Simulation summary

Compound	System	Theory	Remark	Bader effective charge of the P being attacked [e]	QTAIM charge of the double-bond oxygen atom [e]	AIM charge on the oxygen atom from the reactant molecule [e]	net atomic charge of the transferred H from Bader analysis [e]
P-doped silica glass (PSG, atomic P/Si = 1/8, Si$_{32}$P$_4$O$_{74}$ supercell)	reaction P=O + H2O → P(OH)-OH of one molecule with one P=O bond, at one 1.45 Å bond picked as typical, with the attacked P bonded to O at 1.45, O at 1.57, O at 1.57 and O at 1.58 Å, and the double bond's O to 1 P, at the transition state	r2SCAN+rVV10	the glass is a bond-switching model	3.72	-1.41	-1.26	0.64